DFT results

Q: What does rev-vdW-DF2//r2SCAN+rVV10 give for the reaction BuPO3H2 → PC4H11O2* + O* (BuPO3H2 = butylphosphonic acid) on clean Mo(110) (1.12 nm² cell) (remark: not checked against measurements)?
A: The ΔE$_{rxn}$ (separated reactants → adsorbed products, surface annealed) is -3.29 eV.